Simulation summary

Q: What does transition-state theory on optB88-vdW//r2SCAN+rVV10 (no better than guessing on published processes) give for the initial uptake of bis(2,4-dimethylpentadienyl)ruthenium with no inhibitor on bare Ru(0001) versus hydroxylated monoclinic ZrO2(-111), with 4.5 bridging OH per nm² (at 10 Pa precursor) (remark: r2SCAN+rVV10 missed its lab check on sticking probabilities; first steps on ideal surfaces, not a film's selectivity; this approach missed its lab check on selectivity; uptake on Ru(0001) may be too high; uptake on ZrO2 may be too high)?
A: The log10[uptake rate on Ru(0001) / uptake rate on ZrO2] at 150 °C is 7.3, the log10[uptake rate on Ru(0001) / uptake rate on ZrO2] at 250 °C is 6.9 and the log10[uptake rate on Ru(0001) / uptake rate on ZrO2] at 350 °C is 6.7.